Compound  Symmetry  Case  Functional  Remark  Result
rhombohedral indium gallium zinc oxide (ZnInGaO₄)  R3m  vanadium atom occupying a gallium lattice site  r²SCAN with HSE06 band edges  this method failed its lab check on such levels  (1+/0) thermodynamic transition level below the conduction band edge 0.29 eV
tetragonal Sr₂Pt₃AuAs₄  P4̄m2  -  DFT-r2SCAN  -  asymmetry parameter η of the Sr EFG tensor 0.04; principal EFG component Vzz at the Au site -2.87 ×10²¹ V/m²; asymmetry parameter η of the Au EFG tensor 0.00